{"compound": "WGe", "space_group": "P2₁3, #198", "system": "under uniaxial strain of -4.5% in the [111] direction", "method": "DFT (PBEsol)", "min. optical phonon freq. at Γ (imag. as negative) [cm^-1]": 87.14}
{"compound": "Mo₂CaO₅", "space_group": "Pmmn, #59", "system": "in the CaV₂O₅ lattice", "method": "DFT (PBEsol)", "min. optical phonon freq. at Γ (imag. as negative) [cm^-1]": -231.5}
{"compound": "KZn4P2As", "space_group": "P4/mmm", "system": "on the lattice of RbZn4P2As", "method": "DFT (r2SCAN)", "min. optical phonon freq. at Γ (imag. as negative) [cm^-1]": 48.66}
{"compound": "Pb₃Fe₂Mn", "space_group": "Cmmm, #65", "method": "DFT (PBEsol)", "min. optical phonon freq. at Γ (imag. as negative) [cm^-1]": 58.38}
{"compound": "ZnMgSi", "space_group": "F4̄3m, #216", "system": "in the MgZnGa lattice", "method": "AM05", "min. optical phonon freq. at Γ (imag. as negative) [cm^-1]": 215.5}
{"compound": "Ga₂CuLiSe₂S₂", "space_group": "C2, #5", "system": "under biaxial strain of +2.4% in the (010) plane, other dimensions fixed", "method": "hybrid DFT (HSE06)", "min. optical phonon freq. at Γ (imag. as negative) [cm^-1]": 73.26}
{"compound": "Ag4Sn", "space_group": "C2/m", "method": "DFT (PBEsol)", "min. optical phonon freq. at Γ (imag. as negative) [cm^-1]": 80.52, "total EPC strength λ": 0.297, "electronic mean free path ℓ at room temperature [nm]": 15.95}
{"compound": "YRhCuZn", "space_group": "F-43m", "method": "SevenNet-0 (machine-learned potential)", "min. optical phonon freq. at Γ (imag. as negative) [cm^-1]": 83.83}
{"compound": "PtZr₂Si₂", "space_group": "Immm, #71", "method": "DFT (PBEsol)", "min. optical phonon freq. at Γ (imag. as negative) [cm^-1]": 117.1, "total EPC strength λ": 0.332, "electronic mean free path ℓ at room temperature [nm]": 6.402}
{"compound": "PtRuO₄", "space_group": "Cmmm, #65", "system": "at p = 6 GPa", "method": "optPBE-vdW", "min. optical phonon freq. at Γ (imag. as negative) [cm^-1]": -66.20}
{"compound": "VZrC", "space_group": "P2₁/m, #11", "method": "hybrid DFT (HSE06)", "min. optical phonon freq. at Γ (imag. as negative) [cm^-1]": 161.7}
{"compound": "TaHfSi", "space_group": "Fmmm, #69", "method": "DFT (PBEsol)", "min. optical phonon freq. at Γ (imag. as negative) [cm^-1]": 110.4, "total EPC strength λ": 0.385, "electronic mean free path ℓ at room temperature [nm]": 5.352}